Crystal, Space group, Method, Remark, E_form [eV atom⁻¹]
TaVMoRu, P4mm, r2SCAN+SOC, -, -0.3
InAl2NAs2, #8, revTPSS, doubtful: it includes the strain energy of another functional's geometry, -0.4
Co4CuAgAl2, Cmmm, HSE06, -, -0.2
TiRuRhGe, #216, PBEsol, -, -0.7